r2SCAN+rVV10 run on α-MoB(001)/orthorhombic BiF3(010) junction finished: smallest cross-interface atomic separation = 2.12 Å, interface dipole potential step ΔV = -0.551 eV
r2SCAN+rVV10 run on trigonal SiTe2(0001)/hexagonal BN(0001) junction, lattice match 2 finished: smallest cross-interface atomic separation = 3.66 Å, interface dipole potential step ΔV = 0.263 eV